Simulation summary

Task: estimate the PBEsol+DMFT result for RuPtO$_4$ (No. 65) (ε$_{biax}$ = +2.4% in the (001) plane).
Answer: largest screened d-shell local moment in the paramagnetic phase 1.405 μ_B and maximum instantaneous local moment of a d shell 1.925 μ_B

Q: What does PBEsol+DMFT give for MnCuAl (No. 129)?
A: The largest screened d-shell local moment in the paramagnetic phase is 0.532 μ_B, the maximum instantaneous local moment of a d shell is 2.062 μ_B and the quasi-particle mass in units of the bare band mass is 1.519.

Q: What does PBEsol+DMFT give for 2H delafossite CuAlO$_2$?
A: The largest screened d-shell local moment in the paramagnetic phase is 0.000 μ_B and the maximum instantaneous local moment of a d shell is 0.365 μ_B.

Q: What does PBEsol+DMFT give for SrCaRh4Sn4 (Cmmm)?
A: The largest screened d-shell local moment in the paramagnetic phase is 0.048 μ_B, the maximum instantaneous local moment of a d shell is 1.136 μ_B and the quasi-particle mass in units of the bare band mass is 1.067.

Task: estimate the PBEsol+DMFT result for SrMn$_2$Sb$_2$ (No. 164) (remark: not the ground state).
Answer: largest screened d-shell local moment in the paramagnetic phase 3.683 μ_B and maximum instantaneous local moment of a d shell 3.803 μ_B

Task: estimate the PBEsol+DMFT result for MnNiPdO6 (P312).
Answer: largest screened d-shell local moment in the paramagnetic phase 2.899 μ_B and maximum instantaneous local moment of a d shell 3.112 μ_B

Task: estimate the PBEsol+DMFT result for B2 RuAl (No. 221).
Answer: largest screened d-shell local moment in the paramagnetic phase 0.136 μ_B, maximum instantaneous local moment of a d shell 1.409 μ_B and quasi-particle mass in units of the bare band mass 1.197

Task: estimate the PBEsol+DMFT result for PtNi2Si4 (R-3m) (at 3 GPa).
Answer: largest screened d-shell local moment in the paramagnetic phase 0.000 μ_B, maximum instantaneous local moment of a d shell 0.967 μ_B and quasi-particle mass in units of the bare band mass 1.040

Task: estimate the PBEsol+DMFT result for MgRhCu$_2$ (No. 119) (using the MgAgCu$_2$ cell parameters).
Answer: largest screened d-shell local moment in the paramagnetic phase 0.106 μ_B, maximum instantaneous local moment of a d shell 1.041 μ_B and quasi-particle mass in units of the bare band mass 1.139

Q: What does PBEsol+DMFT give for NbTaW$_2$Si$_2$ (No. 42)?
A: The largest screened d-shell local moment in the paramagnetic phase is 0.133 μ_B, the maximum instantaneous local moment of a d shell is 1.720 μ_B and the quasi-particle mass in units of the bare band mass is 1.024.

Task: estimate the PBEsol+DMFT result for ZrTiGe (No. 139).
Answer: largest screened d-shell local moment in the paramagnetic phase 0.340 μ_B, maximum instantaneous local moment of a d shell 1.667 μ_B and quasi-particle mass in units of the bare band mass 1.256

Q: What does PBEsol+DMFT give for SrPd$_2$P$_2$ (No. 139)?
A: The largest screened d-shell local moment in the paramagnetic phase is 0.001 μ_B, the maximum instantaneous local moment of a d shell is 0.700 μ_B and the quasi-particle mass in units of the bare band mass is 1.021.